{"formula": "triclinic BaAg₂AuBr₈", "sg": "P1̄", "xc": "r²SCAN+rVV10", "average Bader volume per Ag atom [Å^3]": 19.0, "average Bader volume per Ba atom [Å^3]": 28.7, "average Bader volume per Au atom [Å^3]": 23.9, "average Bader volume per Br atom [Å^3]": 34.3}
{"formula": "tetragonal SmNiSb₂", "sg": "P4/nmm", "xc": "DFT-r2SCAN", "average Bader volume per Sm atom [Å^3]": 19.2, "average Bader volume per Ni atom [Å^3]": 14.4, "average Bader volume per Sb atom [Å^3]": 29.1}
{"formula": "triclinic C₃₄H₂₄F₆MnN₄O₈", "sg": "P1̄", "xc": "r²SCAN+rVV10", "average Bader volume per N atom [Å^3]": 14.5, "average Bader volume per H atom [Å^3]": 5.0, "average Bader volume per Mn atom [Å^3]": 10.2, "average Bader volume per C atom [Å^3]": 9.3, "average Bader volume per O atom [Å^3]": 16.8, "average Bader volume per F atom [Å^3]": 15.6}
{"formula": "Nb2Ni2Rh", "sg": "P4/mbm", "xc": "DFT-r2SCAN", "average Bader volume per Nb atom [Å^3]": 13.0, "average Bader volume per Ni atom [Å^3]": 13.2, "average Bader volume per Rh atom [Å^3]": 18.3}
{"formula": "monoclinic Cu₇Al₃", "sg": "C2/m", "xc": "DFT-r2SCAN", "average Bader volume per Cu atom [Å^3]": 14.2, "average Bader volume per Al atom [Å^3]": 7.6}
{"formula": "MnS2O6F2", "sg": "P-3", "xc": "r²SCAN+U+rVV10", "average Bader volume per Mn atom [Å^3]": 9.8, "average Bader volume per S atom [Å^3]": 3.6, "average Bader volume per O atom [Å^3]": 16.2, "average Bader volume per F atom [Å^3]": 15.0}
{"formula": "AuSbTeO6", "sg": "P-31c", "xc": "DFT-r2SCAN", "average Bader volume per Au atom [Å^3]": 21.9, "average Bader volume per Sb atom [Å^3]": 9.5, "average Bader volume per Te atom [Å^3]": 9.1, "average Bader volume per O atom [Å^3]": 14.2}
{"formula": "monoclinic MgAu₂Ge", "sg": "P2₁/m", "xc": "DFT-r2SCAN", "average Bader volume per Mg atom [Å^3]": 6.1, "average Bader volume per Au atom [Å^3]": 25.0, "average Bader volume per Ge atom [Å^3]": 17.1}